## Ta2NbWRu2 (Cmmm)
GGA-PBEsol results
remark: without LO-TO splitting
top zone-centre optical mode: 240 cm⁻¹

## TiTcCoSn (F-43m)
MACE-MPA-0 (machine-learned potential) results
remark: without LO-TO splitting
top zone-centre optical mode: 233 cm⁻¹

## monoclinic Ga₂Si₂O₇ (C2/m, monoclinic)
MACE-MPA-0 (machine-learned potential) results
remark: without LO-TO splitting
top zone-centre optical mode: 1182 cm⁻¹

## rhombohedral SrNiH₆ (R3̄m, rhombohedral)
MACE-MPA-0+D3(BJ) (machine-learned potential) results
remark: without LO-TO splitting
top zone-centre optical mode: 1884 cm⁻¹

## rhombohedral SbAt₃ (R3̄, rhombohedral)
optB88-vdW results
remark: without LO-TO splitting
top zone-centre optical mode: 139 cm⁻¹

## Ag8Sn3 (C2/m)
PET-MAD-S 1.6 (machine-learned potential) results
remark: without LO-TO splitting
top zone-centre optical mode: 136 cm⁻¹

## Ti3Nb2C4 (C2/m)
GGA-PBEsol results
remark: without LO-TO splitting
top zone-centre optical mode: 707 cm⁻¹

## tetragonal TaW₂Mo (P4mm, tetragonal)
GGA-PBEsol results
remark: without LO-TO splitting
top zone-centre optical mode: 249 cm⁻¹

## orthorhombic MnFe₇ (Cmmm, orthorhombic)
SevenNet-l3i5 (machine-learned potential) results
remark: without LO-TO splitting
top zone-centre optical mode: 279 cm⁻¹

## monoclinic Zr₃Ti₂TaN₆ (C2/m, monoclinic)
GGA-PBEsol results
remark: without LO-TO splitting
top zone-centre optical mode: 569 cm⁻¹

## cubic AuSnBi (F4̄3m, cubic)
GGA-PBEsol results
remark: without LO-TO splitting
top zone-centre optical mode: 95 cm⁻¹

## tetragonal Na₂CdSiSe₄ (I4̄2m, tetragonal)
GGA-PBEsol results
remark: without LO-TO splitting
top zone-centre optical mode: 395 cm⁻¹

## trigonal Pt₂PdTe₆ (P3̄1m, trigonal)
SevenNet-0 (machine-learned potential) results
remark: without LO-TO splitting
top zone-centre optical mode: 125 cm⁻¹

## orthorhombic Hg₃SSe₂ (Cmc2₁, orthorhombic)
Stillinger-Weber (force field) results
remark: without LO-TO splitting
top zone-centre optical mode: 338 cm⁻¹

## rhombohedral K₂AgNiBr₆ (R3̄, rhombohedral)
GGA-PBEsol results
remark: without LO-TO splitting
top zone-centre optical mode: 220 cm⁻¹

## rhombohedral CdIn₄P₄Se (R3m, rhombohedral)
GGA-PBEsol results
remark: without LO-TO splitting
top zone-centre optical mode: 323 cm⁻¹